Co4Pt2Cu3Ni3 (Pmc2_1, orthorhombic), 2 + 2 superlattice / SevenNet-0 (machine-learned potential) / volume per atom: 12 Å³/atom
BeHgSiGeAs4 (I-4), 3 + 3 superlattice / PBEsol / volume per atom: 22 Å³/atom
MgCuAgSnTe4 (P222), 1 + 1 superlattice / r2SCAN / volume per atom: 32 Å³/atom
TaCoIr (Pmma, orthorhombic), 2 + 2 superlattice / PBEsol / volume per atom: 14 Å³/atom
ordered Hf0.5Ti0.5Ir (P4/mmm, tetragonal), 1 + 1 superlattice / r2SCAN / volume per atom: 16 Å³/atom
HfInN2 (P4/nmm, tetragonal), 2 + 2 superlattice / PBEsol / volume per atom: 12 Å³/atom
TmPdSb (F-43m) / HSE12 (remark: doubtful: the cells may be in different spin or electronic states, so their differences needn't come from the stated change) / volume per atom: 23 Å³/atom
MgNbCo2 (Fm-3m, cubic) / MACE-MPA-0 (machine-learned potential) / volume per atom: 14 Å³/atom